First-principles data

| formula | system | functional | remark | result |
|---|---|---|---|---|
| monoclinic HfO$_{2}$($\bar{1}$11) fluorinated to 18.3 F atoms/nm² | surface Hf atom (bonded to 4 F and 4 O; 2.2 Å below the adsorbate-free surface's top heavy atom; one of 2 alike) beside intact adsorbed benzotriazole, coverage = 0.76/nm2 | r²SCAN on r²SCAN+rVV10 geometries | the surface is metastable, as it has a lower form; a bond of the surface opens | ground-state QTAIM charge of Hf 2.73 e; Bader charge on Hf in the core-hole state, including the charge of the hole 2.93 e |
| gas-phase oxidative addition of SiH$_{2}$Cl$_{2}$ to the N,N'-dimethylacetamidinate complex Ir(Me-amd)(CO), forming Ir(Me-amd)(SiH$_{2}$Cl)Cl(CO) | Me-amd: N,N'-dimethylacetamidinate | ωB97X-D3(BJ) | - | Si···Cl distance for the cleaved bond in the product 3.59 Å; Mayer bond order (MBO) of the cleaved Si–Cl bond in the product 0.04; r_Ir–Si (new bond, product geometry) 2.27 Å; Mayer bond order of the new Ir-Si bond in the product 1.09; r_Ir–Cl (new bond, product geometry) 2.31 Å; Mayer bond order of the new Ir-Cl bond in the product 0.84 |